Computed values

Compound	Space group	System	Theory	Remark	Largest eigenvalue of κ$_{lat}$ (r2SCAN+U, phonon BTE, T = 600 K) [W m⁻¹ K⁻¹]	κ$_{l}$,avg (600 K, isotopically pure, BTE, r²SCAN+U) [W m⁻¹ K⁻¹]	κ$_{ph}$,a (600 K, r2SCAN+U BTE) [W m⁻¹ K⁻¹]	r2SCAN+U phonon thermal conductivity in the b direction at 600 K from the Boltzmann transport equation [W m⁻¹ K⁻¹]	Lattice thermal conductivity along the c axis at 600 K (BTE, r2SCAN+U) [W m⁻¹ K⁻¹]
Bi3FeMo2O12	C2/c	temperature: 600	r²SCAN+U	without scattering by spins	1.32	1.11	1.14	0.93	1.31